According to detailed balance with unit sticking on optB88-vdW//rev-vdW-DF2, WOF2 on tetragonal WSi2(112) with Si termination (remark: the same calculation in rev-vdW-DF2 missed its lab check on binding energies; some starts fell apart, so it may be short-lived) has a desorption rate constant at 200 °C, log10(k/s⁻¹) of -17.3, a desorption rate constant at 300 °C, log10(k/s⁻¹) of -11.1 and a desorption rate constant at 400 °C, log10(k/s⁻¹) of -6.8.
At the ωB97X-D3(BJ) level, gaseous MoCp(allyl)(CO)⁺ (doublet, cation of: (allyl)(carbonyl)(cyclopentadienyl)molybdenum) shows a distance from the Mo centre to the nearest ligand C atom of 2.061 Å, a longest Mo–C distance from the central atom to a ligand of 2.354 Å, a C–Mo–Cp(centroid) angle of 109 deg, a C-Mo-allyl angle of 110 degrees and a Cp-Mo-allyl angle of 137 degrees.
According to harmonic transition-state theory on optB88-vdW//rev-vdW-DF2, the reaction WBr5* + BH2* → WBr4* + BH2Br* on W(110) (remark: the same calculation in rev-vdW-DF2 missed its lab check on barriers; only an estimate, as no saddle converged) has a log10 of the forward reaction rate per site in s⁻¹ at unit coverages and 200 °C of 11.4, a log10 of the forward reaction rate per site in s⁻¹ at unit coverages and 300 °C of 11.8, a log10 of the forward reaction rate per site in s⁻¹ at unit coverages and 400 °C of 12.1 and a log10 of the reverse reaction rate per site in s⁻¹ at unit coverages and 300 °C of 10.7.
At the DFT (r2SCAN) level, the point defect Ge_Hf in zircon-type hafnium silicate (q = 0) shows a mean QTAIM charge q(Hf) of 2 atoms 3.5 Å from the centre of the defect of 2.74 e and a QTAIM charge of a single Si atom 3.6 Å away from the defect centre of 3.21 e.
At the PBEsol on rescaled r2SCAN geometries level, the F–vacancy complex in Cu (copper) (Fm-3m) (F coordinated by 12 Cu, vacancy formation energy included, F from HF releasing H2) (remark: not checked against measurements) shows a solution energy without ZPE correction of 2.44 eV.
According to rev-vdW-DF2, ZrBr2 (zirconium dibromide) (R-3) (remark: has imaginary modes; open d shells are described poorly without a U) has a volume per atom of 28 Å³ per atom.
According to PBE0-D3(BJ), gaseous ZrH3 has a dipole moment of 1.41 D, a HOMO level of -5.52 eV, a calculated HOMO–LUMO gap of 3.26 eV, a vibrational zero-point energy of 39.1 kJ/mol, an absolute entropy at 298 K (standard state) of 244 J/(mol K) and a harmonic ν̃ of the most intense IR band of 1634 cm-1.
At the r2SCAN-D4/SMD//B3LYP-D4 level, the aqueous cleavage of the Si-O bond of SiF2-O in the ring SiF2O(SiH2O) (a cluster model of strained SiO2) by acid hydrolysis with H3O⁺ (extra explicit waters: 3, etchant: 1 M, mechanism: associative) (remark: this method missed its lab check; probably too high, as the hydronium must stay beside the bond) shows a Gibbs free energy of the reactant complex relative to the separated reactants at 25 °C of 30.9 kJ/mol, a relative Gibbs energy of the intermediate adduct (25 °C, separated reactants taken as zero) of -9.6 kJ/mol and a Gibbs free energy of the product complex relative to the separated reactants at 25 °C of -84.4 kJ/mol.
At the ωB97M-V/SMD//B3LYP-D4 level, the 1st TS of Ga-O scission in Ga2O3 wet etching (etchant HF, water solvent, cluster model GaF2(H2O)-OGa(OH)2(H2O)) (3 further explicit waters, etchant at 1 mol/L, a path on which the metal first binds the new group; at this point: Ga-F forms and H transfer) shows a Ga-O Wiberg bond order (bond to the leaving group) of 0.47, a charge of the central Ga in Knizia's intrinsic atomic orbital scheme of 1.41 e, an intrinsic atomic orbital (IAO) charge of the departing oxygen of -0.83 e and a WBI of the forming Ga–F bond of 0.08.
At the PBEsol (partly with r2SCAN force constants) + T-matrix and Boltzmann transport level, the point defect Pd_C in 4H-silicon carbide (4H structure, h site of the C sublattice, defect charge +2, 1 × 10^20 defects per cm³, scattering by free carriers omitted, mean over directions) (remark: the same calculation in r2SCAN missed its lab check on dopants that give free carriers; the defect's scattering is probably a little low; from a small supercell, whose images affect the defect strongly) shows a lattice thermal conductivity reduction at 300 K of 65 % and a defect-induced thermal resistivity at 300 K of 4.3 m K/kW.
According to PBE0-D3(BJ)//ωB97X-D3(BJ), dissociative electron capture by gaseous GeClI2 to give GeI2⁻ and atomic chlorine (remark: not checked against measurements) has a minimum energy thermochemically required for the reaction at 0 K of 0.40 eV.
According to PBEsol ΔSCF on r2SCAN+rVV10 geometries, an O atom (in C6H20HfLaN3O2; bonded to Hf and La) of the adsorbed product of the step La-O-H* + Hf(NMe2)4 → La-O-Hf(NMe2)3* + HNMe2 (earlier: LaCp3 binds at O-H and loses Cp as CpH, then H2O replaces the grafted group's Cp with OH, releasing CpH (twice)) on α-cristobalite SiO2(101) with 4.9 single silanols per nm² (coverage 0.61 per nm²) (remark: its lab check passed, but had no case like this; the product may have lower forms) has an O 1s core-electron binding energy (CEBE) from the adsorbate-free substrate's vacuum level on a scale anchored to one measured line of 534.99 eV and a ΔE_B(O 1s) relative to the substrate line of -2.95 eV.
At the LAK on r2SCAN geometries level, an In atom (with a share of the trapped electrons; neighbours O at 2.12, 2.34, 2.34, 2.40 and 2.43 Å; nearest metal In at 2.93 Å; 4.24 Å from the defect) at interstitial H (charge -1; as a hydroxyl; nearest metals Ga at 2.5 Å, In at 2.6 Å, Ga at 2.8 Å, In at 3.2 Å and In at 3.3 Å) in non-crystalline In-Ga oxide of metal composition In:Ga = 1:1 (remark: such values missed their lab check, which had only other elements; a learned potential made the glass; metals trap two of the electrons, and in HSE06 such forms are almost never as stable as charge +1) shows a quadrupole coupling constant C_Q of ¹¹⁵In of -276 MHz and an asymmetry parameter of the nuclear quadrupole interaction of 0.45.
According to a mean-field microkinetic model on RPBE//rev-vdW-DF2 (worse than guessing on published processes), Ir deposition on an Ir(211) substrate by thermal ALD with sequential exposures to Ir(CH2CHCH2)(CO)3 and then NH3 (doses: 10 Pa for 2 s then 100 Pa for 10 s, with 5 s purges) (remark: this model missed its lab check; every site acts as a step edge in the model; the precursor already loosens a ligand as it lands; the model has no sink for the precursor's carbon, so any that stays limits growth; no growth of Ir, with solid C favoured; that may be false, as this functional puts deposition too far uphill; a gap in growth may be false, as a full layer can jam in the model) has a net per-cycle Ir growth at 200 °C of 0.11 atoms/nm².
According to RPBE//rev-vdW-DF2, the reaction SiCl2CH3* → SiClCH3* + Cl* on Si-terminated C49-TiSi2(021) (axes a < c < b) (remark: not checked against measurements) has a ΔE of reaction with adsorbates at infinite separation of -0.38 eV.
According to RPBE on rescaled r2SCAN geometries, the O–vacancy complex in Nb (niobium) (Im-3m) (exposed to H2O and H2 at 1 bar each, equilibrium vacancy population, compound formation suppressed) (remark: not checked against measurements) has a log10 of the oxygen solubility (atoms per host atom) at 100 °C of -10.0, a log10 of the oxygen solubility (atoms per host atom) at 400 °C of -6.1 and a log10 of the oxygen solubility (atoms per host atom) at 800 °C of -4.1.